Simulation summary

At the DFT-r2SCAN level, Au1 Be1 Nb5 Si1 (space group #69) shows a calculated density of 8.95 g cm⁻³, an E_coh per atom of 5.82 eV atom⁻¹ and a D(EF) of 0.76 per eV per atom.
At the r2SCAN+U+rVV10 level, Cl6 K2 Mn1 Ni1 (space group #127) shows a calculated density of 2.91 g cm⁻³.
At the DFT-PBE level, I5 Sr2 Tl1 (space group #9) shows a calculated density of 4.19 g cm⁻³, an energy relative to the most stable decomposition products of 25 meV atom⁻¹ and an E_coh per atom of 2.92 eV atom⁻¹. As measured, I5 Sr2 Tl1 (P21/c) has a density of 5.32 g/cm³ (doped with 1% Eu).
At the DFT-r2SCAN level, MoPt2-type VNi2 shows a calculated density of 8.39 g cm⁻³, an energy relative to the most stable decomposition products of -10 meV atom⁻¹, an E_coh per atom of 4.88 eV atom⁻¹ and a D(EF) of 0.82 per eV per atom.
At the DFT-r2SCAN level, Al1 Rh2 Ti1 (space group #194) shows a calculated density of 7.69 g cm⁻³, an energy relative to the most stable decomposition products of 314 meV atom⁻¹, an E_coh per atom of 5.55 eV atom⁻¹ and a D(EF) of 0.49 per eV per atom.
According to DFT-PBE, Cs4 I3 Na1 (space group #221) has a calculated density of 3.02 g cm⁻³ and an E_coh per atom of 2.10 eV atom⁻¹.
At the DFT-r2SCAN level, Pd2F5 (space group C2) shows a calculated density of 5.48 g cm⁻³, an energy relative to the most stable decomposition products of 44 meV atom⁻¹ and an E_coh per atom of 3.21 eV atom⁻¹.
At the r2SCAN+rVV10 level, Ac6 I10 Ru1 (space group #2) shows a calculated density of 5.91 g cm⁻³, an energy relative to the most stable decomposition products of 25 meV atom⁻¹, an E_coh per atom of 4.09 eV atom⁻¹ and a D(EF) of 0.00 per eV per atom.
At the DFT-PBE level, Ba2 Lu2 O4 Te1 (space group #2) shows a calculated density of 6.71 g cm⁻³, an energy relative to the most stable decomposition products of 45 meV atom⁻¹ and an E_coh per atom of 5.90 eV atom⁻¹.
At the DFT-r2SCAN level, Au3In2Sn4 (space group I-4m2) shows a calculated density of 9.68 g cm⁻³, an energy relative to the most stable decomposition products of 26 meV atom⁻¹, an E_coh per atom of 3.26 eV atom⁻¹ and a D(EF) of 0.31 per eV per atom.
At the DFT-r2SCAN level, Cu2 Na1 O10 S2 (space group #12) shows a calculated density of 3.50 g cm⁻³, an energy relative to the most stable decomposition products of 150 meV atom⁻¹ and an E_coh per atom of 3.98 eV atom⁻¹.
According to r2SCAN+U, Co1 Cs1 F4 (space group #51) has a calculated density of 4.57 g cm⁻³ and an energy relative to the most stable decomposition products of -39 meV atom⁻¹.